| Compound | Space group | Case | Method | Remark | Result | measured |
|---|---|---|---|---|---|---|
| Al4NP2Sb | Pm | - | DFT-HSE06 | doubtful: it includes the strain energy of another functional's geometry | formation energy -0.46 eV atom⁻¹ | - |
| Zn4AlGaO7 | P6_3/mmc | - | DFT-PBEsol | - | volume 11.0 Å^3/atom | - |
| LaAgOSe | P4/nmm | - | DFT-r2SCAN | - | volume 20.0 Å^3/atom | - |
| MgAuBi | P6_3/mmc | - | DFT-HSE06 | - | electronic DOS in a window of about ±0.2 eV centered on the Fermi energy 0.398 states/eV per atom; elastic constant C11 50.55 GPa; elastic constant C12 124.5 GPa; elastic constant C13 40.08 GPa; elastic constant C33 112.5 GPa; elastic constant C44 0.62 GPa | - |
| HgGeS | Pmn2_1 | - | DFT-r2SCAN | - | formation energy -0.15 eV atom⁻¹ | - |
| orthorhombic WO3 | Pbcn | +2.4% axial strain in the [001] direction | PBEsol0 | - | calculated lowest direct bandgap 3.556 eV | unstrained WO3 (P21/c): smallest direct gap 3.5 eV (direct optical gap, photoelectrochemical) |
| PdCo4 | C2/m | - | DFT-r2SCAN | - | electronic DOS in a window of about ±0.2 eV centered on the Fermi energy 0.794 states/eV per atom; spin polarisation near the Fermi level -67.49 %; maximum local spin moment 1.979 Bohr magnetons | - |
| SiAs | Pnnm | pressurized to 8 GPa | DFT-r2SCAN | - | volume 18.3 Å^3/atom | - |